Calculated properties

B2 burnt lime (2 2 1) surface / r²SCAN / surface energy: 0.31 J/m² [experimental value: CaO (Fm-3m): mean surface energy 1.31 J/m² (296 K, total surface energy, heat of solution)]
DyV$_2$Ga$_4$ (0 0 1) surface [I4/mmm] / r²SCAN / work function: 3.56 eV
Hf3NbC4 [R-3m], (01-18) surface / r²SCAN / surface energy: 1.72 J/m²
Bi$_3$SbO$_7$ [P$\bar{1}$] / r2SCAN+rVV10 / density: 8.79 g/cm³ / energy above competing phases: -10 meV/atom / cohesive energy: 4.21 eV/atom